In15 O24 Sb1 [R3] by DFT-HSE06 => E_form -1.58 eV atom⁻¹
Al3 Li1 Na1 Sb1 Te4 [Pm] by r²SCAN+rVV10 => magnetic moment per atom 0.00 Bohr magnetons per atom
Zr2Si3Te [Cmcm], (010) surface by DFT-r2SCAN => γ_surf 0.07 J m-2
Ac1 Li2 Pt3 [P6/mmm] by DFT-r2SCAN => magnetic moment per atom 0.00 Bohr magnetons per atom
In1 La2 Pt2 [P4/mbm] by r²SCAN+rVV10 => mass density 10.65 g cm⁻³, energy above the convex hull of competing phases 13 meV per atom, atomization energy per atom 5.81 eV atom⁻¹, density of states at the Fermi level 0.59 per eV per atom
InSiSe3 [R-3] by the study of doping limits (r²SCAN+rVV10, against HSE06's band edges) => p-type doping limit above the VBM 0.22 eV, n-type doping limit below the CBM -0.40 eV, higher of the two doping limits, each measured into the gap from its band edge 0.22 eV
ordered Hf₀.₅Ti₀.₅O₂ [P-1] by DFT-HSE06 => calculated smallest valence-to-conduction band separation at the same k-point 5.05 eV
La2 O10 Ti3 Tl2 [I4/mmm] by r²SCAN+U+rVV10 => average volume per atom 13.6 Å³/atom
Al10 Fe1 Mo9 O30 [P1] by r²SCAN+U => calculated energy band gap 1.23 eV
HfSe2S [P21/m], (100) surface by r²SCAN+rVV10 => γ_surf 0.33 J m-2
Br4 Cs2 Mg1 [Pnma] by DD-r²SCANH with spin-orbit coupling => DD-r²SCANH direct–fundamental gap difference Eg,dir − Eg 0.00 eV
palladium(II) selenide [P4₂/m] by DFT-r2SCAN => magnetic moment per atom 0.00 Bohr magnetons per atom
Ag2 Al1 In1 O4 [P-3m1] by DFT-r2SCAN => bulk modulus B0 145 GPa
Al1 N2 Ta1 [P6₃/mmc] by DFT-r2SCAN => average volume per atom 9.4 Å³/atom
C1 Mo1 N1 Zr2(001) slab [P4/nmm] by DFT-r2SCAN => WF 2.33 eV
B12 Be1 H12 [C2/m] by HSEsol => calculated smallest valence-to-conduction band separation at the same k-point 7.03 eV, mass density 0.99 g cm⁻³, energy above the convex hull of competing phases -102 meV per atom
NaLa3GeTe3 [I4132] by DFT-HSE06 => calculated energy band gap 0.52 eV
Y3BiO6 [Ia-3] by PBEsol, with faces that a learned potential relaxed and DFT didn't => nanoparticle formation energy ΔEf at a size of 5 nm, using slab models relaxed only with a machine-learned interatomic potential -2.913 eV atom⁻¹
Al1 Cd2 O6 Pa1 [P2₁/c] by DFT-r2SCAN => average volume per atom 12.1 Å³/atom
Ga1 La1 Te2 [P2₁/m] by DFT-r2SCAN => mass density 6.43 g cm⁻³, energy above the convex hull of competing phases 39 meV per atom, atomization energy per atom 4.08 eV atom⁻¹
Ba4 Bi6 O19 [I23] by DFT-r2SCAN => shear modulus μ 39 GPa, E-modulus 97 GPa
Hg2ZnS3 [Cmc21] by HSE06 with spin-orbit coupling => HSE06 direct–fundamental gap difference including SOC 0.00 eV, decrease in the HSE06 bandgap on including SOC 0.01 eV
Ba3Ni2PtO9 [Pnma] by r²SCAN+U => mass density 6.84 g cm⁻³, energy above the convex hull of competing phases 6 meV per atom
Al1 Bi1 O6 Sn1 [P4₂nm] by r²SCAN+rVV10 => shear modulus μ 98 GPa, E-modulus 253 GPa